Calculated properties

When Mg2BrI3 (Pm) is calculated with TASK, the conduction-band effective mass is 0.59 m_0. When a substitutional Mg impurity at the Li site (Mg_Li) in Rb2LiCdF6 (Fm-3m) (1 out of 4) is calculated with r2SCAN, the length of lattice vector a is 8.416 Å, the doped-site bond distance d_avg, averaged over the 6 nearest neighbours is 1.984 Å and the atomic volume change ΔΩ/Ω_0 is 0.741 %. When a substitutional Ag impurity at the Zn site (Ag_Zn) in Pt2ZnGa2 (P-3m1) (1 out of 6) is calculated with optB86b-vdW (remark: doubtful: it includes the strain energy of another functional's geometry), the substitution energy E_sub is 0.96 eV. We ran rVV10 on a two-dimensional structure of MoVSe2Te2 (Pm) (3-layer-thick film) (remark: doubtful) and found that its electron work function is 5.51 eV.